Simulation summary

## φ-In₂Ag, (1 1 0) face, top layer In, then 2 Ag and, on the other side, top layer 2 In, then In
DFT-r2SCAN results
mean surface excess energy per unit area: 0.55 J/m2
isotropic part of the mean tensile surface stress: 0.8 N/m

## Co₁₂Eu₂P₇ (P-6), (0001) face, top layer EuCo₆P₄, then EuCo₆P₃ and, on the other side, top layer EuCo₆P₃, then EuCo₆P₄
DFT-r2SCAN results
mean surface excess energy per unit area: 1.88 J/m2
isotropic part of the mean tensile surface stress: 2.2 N/m

## MgAgO₂ (Cmmm), (0 1 0) face, top layer O, then 2 Mg and, on the other side, top layer O, then 2 Ag
DFT-r2SCAN results
mean surface excess energy per unit area: 1.22 J/m2
isotropic part of the mean tensile surface stress: 1.7 N/m

## YRuO3 (Pnma), (010) surface, ending in YO over O and, on the other side, ending in O over Ru
DFT-r2SCAN results
mean surface excess energy per unit area: 1.72 J/m2
isotropic part of the mean tensile surface stress: 2.3 N/m

## In₄PtIrY₂ (Amm2), (0 0 1) face, top layer Y, then 2 In and Ir and, on the other side, top layer Y, then 2 In and Pt
DFT-r2SCAN results
mean surface excess energy per unit area: 1.05 J/m2
isotropic part of the mean tensile surface stress: 0.5 N/m

## Mg3HfRh4 (P4/mmm), (100) surface, ending in Mg2Rh2 over MgHfRh2 and, on the other side, ending in MgHfRh2 over Mg2Rh2
DFT-r2SCAN results
mean surface excess energy per unit area: 1.87 J/m2
isotropic part of the mean tensile surface stress: 1.5 N/m

## Cr₄InMnS₈ (F-43m), (1 1 1) face, top layer Mn, then 3 S and, on the other side, top layer Cr, then In
DFT-r2SCAN results
mean surface excess energy per unit area: 0.81 J/m2
isotropic part of the mean tensile surface stress: 0.9 N/m

## CdLu₂S₄ (Fd-3m), (1 0 0) face, top layer a half-occupied layer of Cd, then 2 S
DFT-r2SCAN results
mean surface excess energy per unit area: 0.68 J/m2
occupied surface-state energy referenced to the valence band top: 0.36 eV
isotropic part of the mean tensile surface stress: 0.2 N/m